Computed values

| Compound | Space group | System | Functional | Remark | Substitutional energy [eV] |
|---|---|---|---|---|---|
| monoclinic YZr₂Zn₉ | C2/m, #12 | Sc_Zr center, 1 in 6 | GGA-PBEsol | - | -0.1 |
| hexagonal YRu₆As₄ | P6̄m2, #187 | Ge_As center (9-fold site), 1 in 12 | GGA-PBEsol | - | 0.2 |
| tetragonal BaCu₂O₂ | I4₁/amd, #141 | Ni_Cu center, 1 in 12 | GGA-PBEsol | doubtful: it relaxed to a cell whose proportions differ from the given one's by over 8% | 0.6 |
| hexagonal PdWP₂ | P6₃/mmc, #194 | As_P center, 1 in 16 | r²SCAN | - | 0.6 |
| tetragonal PdNi₆ | I4/mmm, #139 | Au_Pd center, 1 in 5 | r²SCAN | - | 0.3 |
| orthorhombic HfPd | Cmcm, #63 | Ag_Pd center, 1 in 12 | BEEF-vdW | doubtful: it includes the strain energy of another functional's geometry | 1.7 |
| tetragonal Rb₃MgH₅ | I4/mcm, #140 | Sb_Mg center, 1 in 4 | r2SCAN+D3(BJ) | - | 2.7 |
| tetragonal Sc₈BiSb₅ | I4̄, #82 | Pb_Sb center (site 1 of 2), 1 in 10 | GGA-PBEsol | - | 1.1 |